Simulation summary

monoclinic Rb2(IO3)(NO3) [Cm], wavelength: 800 by crystal optics for second-harmonic generation (r2SCAN+rVV10's bands, shifted to HSE06's gap) → birefringent walk-off at the best phase-matching orientation for a 800 nm pump 3.5 deg, 800 nm birefringence 0.158, min. phase-matched λ2ω 313 nm